compound; case; functional; remark; O 1s BE shift (initial state only) vs. mean O BE of the defect-free film [eV]; initial-state contribution to the O 1s binding energy shift, referenced to the same atom with no defect present [eV]
amorphous In-Ga-Zn-O (In:Ga:Zn = 1:3:2); "O atom (bonded to 1 Ga and 3 Zn; to 4 Zn without the defect; 3.61 Å from the defect) at interstitial H (charge -1; as a hydroxyl; nearest metals Zn at 2.7 Å, Ga at 2.7 Å, Ga at 2.9 Å, In at 2.9 Å and Ga at 3.2 Å)"; r2SCAN; "not checked against measurements; a learned potential made the glass; metals trap two of the electrons, and in HSE06 such forms are almost never as stable as charge +1; without the cell's charged background, about 0.2 eV higher per unit of positive charge; with the core hole its sign may differ"; -0.40; 0.26
amorphous In-Ga-Zn-O (In:Ga:Zn = 2:3:1); "O atom (bonded to 1 Ga and 2 Zn; 3.96 Å from the defect) at an O vacancy (charge +2; the missing O was bonded to 1 In and 2 Ga; nearest metals Ga at 2.0 Å, In at 2.0 Å, Ga at 3.0 Å, Ga at 3.1 Å and Ga at 3.5 Å)"; r2SCAN; "not checked against measurements; a learned potential made the glass; without the cell's charged background, about 0.2 eV higher per unit of positive charge; with the core hole its sign may differ"; -0.69; 0.13
indium zinc oxide (amorphous, 2 In per 1 Zn); "O atom (bonded to 2 In and 2 Zn; 3.44 Å from the defect) at interstitial H (charge -1; as H on metal; nearest metals In at 1.8 Å, In at 1.9 Å, Zn at 2.6 Å, In at 3.2 Å and Zn at 3.5 Å)"; r2SCAN; "not checked against measurements; a learned potential made the glass; usually not the lowest form at this charge; without the cell's charged background, about 0.2 eV higher per unit of positive charge; with the core hole its sign may differ"; 0.03; 0.28
indium zinc oxide (amorphous, 5 In per 1 Zn); "O atom (bonded to 2 In and 1 Zn; to 3 In and 1 Zn without the defect; 3.21 Å from the defect) at an O vacancy with one H 2.8 Å away (charge -1; as H on metal; the missing O was bonded to 2 In and 1 Zn; the metals nearest to the vacant site are In at 1.8 Å, Zn at 1.9 Å, In at 2.5 Å, Zn at 2.7 Å and In at 3.6 Å)"; r2SCAN; "not checked against measurements; a learned potential made the glass; it may ionize in a larger cell; metals trap two of the electrons, and in HSE06 such forms are almost never as stable as charge +1; without the cell's charged background, about 0.2 eV higher per unit of positive charge; with the core hole its sign may differ"; -0.41; -0.23
amorphous In-Ga-Zn oxide (In:Ga:Zn = 1:1:2); "O atom (bonded to 2 In and 1 Zn; to 3 In and 1 Zn without the defect; 3.72 Å from the defect) at an O vacancy holding two H (charge 0; as two H on metals; the missing O was bonded to 2 In and 2 Zn; nearest metals Zn at 1.8 Å, In at 2.2 Å, In at 2.4 Å, Zn at 2.6 Å and Ga at 3.3 Å)"; r2SCAN; "not checked against measurements; a learned potential made the glass; with the core hole its sign may differ"; 0.36; 0.18
indium gallium oxide (amorphous, 3 In per 1 Ga); "O atom (neighbours Ga at 1.87 Å (which has 5 O), In at 2.17 Å (5 O), In at 2.21 Å (6 O), In at 2.30 Å (5 O); 2.55 Å from the defect) at an O vacancy holding two H (charge 0; as two H on metals; the missing O was bonded to 3 In and 1 Ga; nearest metals In at 2.1 Å, Ga at 2.2 Å, In at 2.3 Å, In at 2.4 Å and In at 3.3 Å)"; r2SCAN; "not checked against measurements; a learned potential made the glass; with the core hole its sign may differ"; -0.21; 0.38
amorphous In-Ga-Zn oxide (In:Ga:Zn = 2:1:3); "O atom (bonded to 2 In, 1 Ga and 1 Zn; 3.35 Å from the defect) at an O vacancy holding one H (charge -1; as H on metal; the missing O was bonded to 2 In and 2 Zn; nearest metals Zn at 1.7 Å, In at 1.8 Å, Zn at 2.0 Å, In at 2.4 Å and In at 3.5 Å)"; r2SCAN; "not checked against measurements; a learned potential made the glass; it may ionize in a larger cell; metals trap two of the electrons, and in HSE06 such forms are almost never as stable as charge +1; without the cell's charged background, about 0.2 eV higher per unit of positive charge; with the core hole its sign may differ"; -0.05; -0.09
amorphous Ga-Zn oxide (Ga:Zn = 1:1); "O atom (bonded to 1 Ga and 2 Zn; 3.36 Å from the defect) at an O vacancy holding one H (charge +1; as H on metal; the missing O was bonded to 2 Ga and 1 Zn; nearest metals Ga at 1.8 Å, Zn at 2.1 Å, Ga at 2.8 Å, Zn at 2.9 Å and Ga at 3.2 Å)"; r2SCAN; "not checked against measurements; a learned potential made the glass; without the cell's charged background, about 0.2 eV higher per unit of positive charge; with the core hole its sign may differ"; -0.65; 0.09
amorphous In-Ga-Zn-O (In:Ga:Zn = 4:1:1); "O atom (bonded to 3 In and 1 Zn; 3.38 Å from the defect) at interstitial H (charge -1; as H on metal; nearest metals Ga at 1.6 Å, In at 2.0 Å, In at 3.1 Å, In at 3.3 Å and In at 3.4 Å)"; r2SCAN; "not checked against measurements; a learned potential made the glass; usually not the lowest form at this charge; includes a lasting rearrangement of the glass; without the cell's charged background, about 0.2 eV higher per unit of positive charge; with the core hole its sign may differ"; 0.42; 0.04
indium zinc oxide (amorphous, 1 In per 5 Zn); "O atom (bonded to 2 In and 1 Zn; 3.46 Å from the defect) at interstitial H (charge -1; as a hydroxyl; nearest metals Zn at 2.5 Å, Zn at 2.5 Å, Zn at 2.5 Å, Zn at 2.6 Å and Zn at 3.1 Å)"; r2SCAN; "not checked against measurements; a learned potential made the glass; it may ionize in a larger cell; metals trap two of the electrons, and in HSE06 such forms are almost never as stable as charge +1; without the cell's charged background, about 0.2 eV higher per unit of positive charge; with the core hole its sign may differ"; -0.35; -0.08
gallium zinc oxide (amorphous, 1 Ga per 5 Zn); "O atom (bonded to 1 Ga and 3 Zn; 2.98 Å from the defect) at an O vacancy (charge 0; the missing O was bonded to 4 Zn; nearest metals Zn at 1.6 Å, Zn at 1.7 Å, Zn at 1.9 Å, Zn at 2.4 Å and Zn at 3.1 Å)"; r2SCAN; "not checked against measurements; a learned potential made the glass; with the core hole its sign may differ"; -0.35; 0.03
amorphous InGaZnO4; "O atom (bonded to 2 In and 2 Zn; 2.74 Å from the defect) at an O vacancy holding one H (charge -1; as H on metal; the missing O was bonded to 3 In and 1 Zn; nearest metals In at 1.7 Å, Zn at 1.7 Å, In at 2.1 Å, In at 2.5 Å and Ga at 3.6 Å)"; r2SCAN; "not checked against measurements; a learned potential made the glass; it may ionize in a larger cell; metals trap two of the electrons, and in HSE06 such forms are almost never as stable as charge +1; without the cell's charged background, about 0.2 eV higher per unit of positive charge; with the core hole its sign may differ"; 0.19; -0.17
amorphous In-Ga-Zn oxide (In:Ga:Zn = 1:3:6); "O atom (bonded to 1 In, 1 Ga and 1 Zn; 3.00 Å from the defect) at an O vacancy holding one H (charge +1; as H on metal; the missing O was bonded to 1 Ga and 3 Zn; nearest metals Zn at 1.8 Å, Zn at 1.8 Å, Zn at 2.7 Å, Zn at 2.9 Å and Ga at 2.9 Å)"; r2SCAN; "not checked against measurements; a learned potential made the glass; includes a lasting rearrangement of the glass; without the cell's charged background, about 0.2 eV higher per unit of positive charge; with the core hole its sign may differ"; -0.23; -0.14
amorphous In-Ga-Zn-O (In:Ga:Zn = 1:2:1); "O atom (bonded to 1 In and 2 Ga; to 2 In and 2 Ga without the defect; 3.71 Å from the defect) at interstitial H (charge -1; as a hydroxyl; nearest metals Ga at 2.4 Å, Ga at 2.4 Å, In at 2.8 Å, Ga at 2.9 Å and Ga at 3.0 Å)"; r2SCAN; "not checked against measurements; a learned potential made the glass; it may ionize in a larger cell; metals trap two of the electrons, and in HSE06 such forms are almost never as stable as charge +1; includes a lasting rearrangement of the glass; without the cell's charged background, about 0.2 eV higher per unit of positive charge; with the core hole its sign may differ"; 0.34; -0.33
gallium zinc oxide (amorphous, 5 Ga per 1 Zn); "O atom (bonded to 3 Ga; 3.80 Å from the defect) at an O vacancy (charge 0; the missing O was bonded to 3 Ga; nearest metals Ga at 1.6 Å, Ga at 1.7 Å, Ga at 2.1 Å, Zn at 2.8 Å and Ga at 3.0 Å)"; r2SCAN; "not checked against measurements; a learned potential made the glass; with the core hole its sign may differ"; 0.14; 0.14
indium zinc oxide (amorphous, 1 In per 2 Zn); "O atom (bonded to 2 In and 2 Zn; 2.72 Å from the defect) at an O vacancy holding one H (charge +1; as H on metal; the missing O was bonded to 1 In and 3 Zn; nearest metals Zn at 1.7 Å, Zn at 2.0 Å, Zn at 2.3 Å, In at 2.8 Å and In at 3.1 Å)"; r2SCAN; "not checked against measurements; a learned potential made the glass; includes a lasting rearrangement of the glass; without the cell's charged background, about 0.2 eV higher per unit of positive charge; with the core hole its sign may differ"; 0.35; 0.08
In2O3 in the amorphous state; "O atom (bonded to 4 In; 3.40 Å from the defect) at an O vacancy (charge +2; the missing O was bonded to 4 In; nearest metals In at 2.4 Å, In at 2.4 Å, In at 2.4 Å, In at 2.5 Å and In at 3.1 Å)"; r2SCAN; "not checked against measurements; a learned potential made the glass; without the cell's charged background, about 0.2 eV higher per unit of positive charge; with the core hole its sign may differ"; 0.41; 0.08
amorphous Ga2O3; "O atom (bonded to 3 Ga; 3.11 Å from the defect) at an O vacancy holding one H (charge +1; as H on metal; the missing O was bonded to 3 Ga; nearest metals Ga at 1.9 Å, Ga at 2.2 Å, Ga at 2.6 Å, Ga at 2.7 Å and Ga at 2.9 Å)"; r2SCAN; "not checked against measurements; a learned potential made the glass; without the cell's charged background, about 0.2 eV higher per unit of positive charge; with the core hole its sign may differ"; 0.36; 0.07
indium gallium oxide (amorphous, 1 In per 5 Ga); "O atom (bonded to 1 In and 2 Ga; 3.51 Å from the defect) at interstitial H (charge +1; as a hydroxyl; nearest metals Ga at 2.3 Å, Ga at 2.6 Å, Ga at 2.8 Å, Ga at 2.8 Å and Ga at 2.8 Å)"; r2SCAN; "not checked against measurements; a learned potential made the glass; without the cell's charged background, about 0.2 eV higher per unit of positive charge; with the core hole its sign may differ"; 0.54; 0.53
indium zinc oxide (amorphous, 1 In per 1 Zn); "O atom (bonded to 1 In and 3 Zn; 3.10 Å from the defect) at an O vacancy with one H 2.3 Å away (charge -1; as H on metal; the missing O was bonded to 1 In and 3 Zn; the metals nearest to the vacant site are In at 1.5 Å, Zn at 1.7 Å, Zn at 1.9 Å, Zn at 2.4 Å and Zn at 3.4 Å)"; r2SCAN; "not checked against measurements; a learned potential made the glass; it may ionize in a larger cell; metals trap two of the electrons, and in HSE06 such forms are almost never as stable as charge +1; without the cell's charged background, about 0.2 eV higher per unit of positive charge; with the core hole its sign may differ"; 0.32; 0.28
amorphous In-Ga oxide (In:Ga = 2:1); "O atom (bonded to 3 In and 1 Ga; 2.27 Å from the defect) at an O vacancy holding one H (charge -1; as H on metal; the missing O was bonded to 4 In; nearest metals In at 2.0 Å, In at 2.2 Å, In at 2.4 Å, In at 2.6 Å and Ga at 3.4 Å)"; r2SCAN; "not checked against measurements; a learned potential made the glass; it may ionize in a larger cell; metals trap two of the electrons, and in HSE06 such forms are almost never as stable as charge +1; includes a lasting rearrangement of the glass; without the cell's charged background, about 0.2 eV higher per unit of positive charge; with the core hole its sign may differ"; 0.45; 0.82
amorphous In-Ga-Zn-O (In:Ga:Zn = 1:4:1); "O atom (bonded to 3 Ga; 1.99 Å from the defect) at an O vacancy holding one H (charge -1; as H on metal; the missing O was bonded to 1 In and 3 Ga; nearest metals Ga at 1.8 Å, Ga at 2.0 Å, In at 2.5 Å, Ga at 2.5 Å and Ga at 3.1 Å)"; r2SCAN; "not checked against measurements; a learned potential made the glass; metals trap two of the electrons, and in HSE06 such forms are almost never as stable as charge +1; without the cell's charged background, about 0.2 eV higher per unit of positive charge; with the core hole its sign may differ"; -0.42; 0.08
amorphous Ga-Zn oxide (Ga:Zn = 1:2); "O atom (bonded to 4 Zn; 3.63 Å from the defect) at an O vacancy holding two H (charge 0; as two H on metals; the missing O was bonded to 4 Zn; nearest metals Zn at 1.6 Å, Zn at 1.8 Å, Zn at 2.3 Å, Zn at 2.6 Å and Zn at 3.4 Å)"; r2SCAN; "not checked against measurements; a learned potential made the glass; with the core hole its sign may differ"; 0.58; 0.06
indium gallium oxide (amorphous, 1 In per 1 Ga); "O atom (bonded to 2 In and 2 Ga; to 2 In and 1 Ga without the defect; 2.73 Å from the defect) at interstitial H (charge -1; as H on metal; nearest metals Ga at 1.8 Å, In at 2.1 Å, In at 2.3 Å, In at 3.0 Å and Ga at 3.3 Å)"; r2SCAN; "not checked against measurements; a learned potential made the glass; usually not the lowest form at this charge; without the cell's charged background, about 0.2 eV higher per unit of positive charge; with the core hole its sign may differ"; -0.22; -0.02